DFT results

| crystal | space group | case | functional | result |
|---|---|---|---|---|
| SrCdCl₄(001) slab | No. 88 | - | r2SCAN meta-GGA | valence band maximum below the vacuum level 8.01 eV |
| Sr2Ga2TaSbO10 | P-1 | (10-2) surface | r2SCAN meta-GGA | surface energy 1.27 J/m² |
| Mn₅Co₆Si(101) slab | No. 71 | - | r2SCAN meta-GGA | WF 4.26 eV |
| BeAl₂SiN₄ | No. 121 | - | derived from AMSET without the carriers' screening of phonons (r²SCAN's bands fitted to HSE06's, with spin-orbit coupling), and from the phonons' Boltzmann equation (r²SCAN+rVV10) | maximum p-type thermoelectric figure of merit at 900 K (κ_L scaled from 300 K) 0.045 |
| δ′-NbN | - | - | r2SCAN meta-GGA | width of the energy window where the principal components of Re ε differ in sign 0.16 eV; CIELAB chroma 4; lightness L* 73; a* 2; b* color value (+ yellow, − blue) -4; smallest principal value of ħω_p 2.91 eV |
| LiGaW₂O₈ | No. 13 | element: O, site: O3 | BSE on r²SCAN | Bethe-Salpeter exciton binding energy E_b of the first O 1s absorption peak 1.0 eV; X-ray linear dichroism (XLD) at the oxygen K edge 1.92 Mb |
| Y₂GaAs | No. 63 | - | r2SCAN meta-GGA | 300 K resistivity of 8-nm-wide square nanowires from r2SCAN, corrected for spin-orbit interaction where applicable 49.2 μΩ·cm; Drude relaxation time at 300 K (r2SCAN, with any spin-orbit correction) 16.4 fs; phonon-limited resistivity at 77 K from the Ziman formula (r2SCAN, including any spin-orbit correction) 6.23 μΩ·cm; unscreened plasma frequency (r2SCAN, spin-orbit corrected where applicable) 2.77 eV; (1/ρ)(dρ/dT) of the phonon-limited resistivity at 300 K in r2SCAN with any SOC correction 0.359 % per K; resistivity anisotropy ρ_max/ρ_min (r2SCAN, with any spin-orbit correction) 6.63 |
| AgInGeSe4 | I-4 | - | r2SCAN meta-GGA | ε_inf 7.88 |